Crystal & System & Theory & Remark & Result \\
\hline
pristine (100) surface of TiN & reaction NiCp2 → Ni(C5H5)* + C5H5* (NiCp2 = bis(cyclopentadienyl)nickel) at a full inhibitor layer of aniline (bound by aniline → C6H6N* + ½ H2; 4.5 per nm²), surface cell area 1.78 nm², p = 10 Pa & transition-state theory on r2SCAN+rVV10 & not checked against measurements; from a constrained structure, not a true saddle; its electronic state is in doubt; with estimated vibrations & log10(ν / s⁻¹) of the reaction out of the adsorbed state at 250 °C 12.9; lg(k/s⁻¹) for the reaction starting from the adsorbed state, 250 °C -63.2 \\
bare Ru(0001) & reaction [C2H3O2]* + CoCp(CO)2 → [C2H3O2]Co(C5H5)(CO)* + CO (CoCp(CO)2 = dicarbonyl(cyclopentadienyl)cobalt) at a full inhibitor layer of acetic acid (bound by AcOH → C2H3O2* + ½ H2; 7.6 per nm²), 1.57 nm² cell, gas at 10 Pa & transition-state theory on rev-vdW-DF2//r2SCAN+rVV10 & not checked against measurements; its electronic state is in doubt; with estimated vibrations & kB T² d ln k/dT for the reaction from the adsorbed state at 250 °C 2.36 eV; lg(k/s⁻¹) for the reaction starting from the adsorbed state, 250 °C -11.1; log10 kr (reverse reaction, kr in s⁻¹) at 250 °C 9.8; base-10 logarithm of the reactive sticking coefficient, 250 °C -25.8 \\
amorphous HfO2 with 6.7 OH per 100 Å² of surface & reaction [C4H9S]* + InMe3 → Me* + [C4H9S]InMe2 (InMe3 = trimethylindium) at a full inhibitor layer of butanethiol (bound by BuSH + OH* → C4H9S* + H2O; 3.3 per nm²), 1.19 nm² supercell & r2SCAN+rVV10 & not checked against measurements; from a constrained structure, not a true saddle; one patch of a glass that a learned potential made; the products lie above the transition state & energy of the transition state with respect to the separated reactants -0.14 eV \\
bare W(110) & reaction HfCpCl3 → C5H4Cl3Hf* + H* (by C-H scission; HfCpCl3 = trichloro(cyclopentadienyl)hafnium) at a full inhibitor layer of aniline (bound by aniline → C6H6N* + ½ H2; 2.7 per nm²), 1.48 nm² cell, gas at 10 Pa & transition-state theory on optB88-vdW//r2SCAN+rVV10 & not checked against measurements; assumes that the H is carried off; with estimated vibrations & log10 of the net turnover frequency in s⁻¹ at 150 °C, neglecting competing reactions -9.8; log10 of the net turnover frequency in s⁻¹ at 250 °C, neglecting competing reactions -8.3; log10 of the net turnover frequency in s⁻¹ at 350 °C, neglecting competing reactions -7.2 \\
amorphous SiO2 with 4.1 OH per 100 Å² of surface & reaction O-H* + Al(iBu)3 → O-Al(iBu)2* + isobutane (Al(iBu)3 = triisobutylaluminium) at a full inhibitor layer of (dimethylamino)trimethylsilane (bound by SiMe3(NMe2) + H* → SiC3H9* + C2H7N; 2.8 per nm²), surface cell area 1.45 nm², p = 10 Pa & transition-state theory on r2SCAN+rVV10 & not checked against measurements; one patch of a glass that a learned potential made; the slab has a lower form; with estimated vibrations & log10 k_des (k_des in s⁻¹) for the gaseous product at 250 °C 12.3; base-10 logarithm of the reactive sticking coefficient, 250 °C -17.4 \\
amorphous WO3 surface bearing 4.1 OH groups per square nanometer, a model of the native oxide on W metal & reaction C2H3O2* + H2 → AcOH + H* at a full inhibitor layer of acetic acid (bound by AcOH + OH* → C2H3O2* + H2O; 3.4 per nm²), 1.46 nm² supercell & optB88-vdW//r2SCAN+rVV10 & r2SCAN+rVV10 missed its lab check on layers' densities and losses; one patch of a glass that a learned potential made; other bonds change too; the reference surface relaxed to a lower form & energy of the separated products relative to the separated reactants 0.98 eV \\